When BaSr2ZnSi2O8 in P-3m1 (-2.25% (11-20) biaxial strain, out-of-plane dimension fixed) is calculated with TM, the theoretical band gap is 4.94 eV.
We ran r²SCAN on MgTiRhAl in F-43m (on the lattice of MgTiRhGa) and found that its theoretical band gap is 0.89 eV.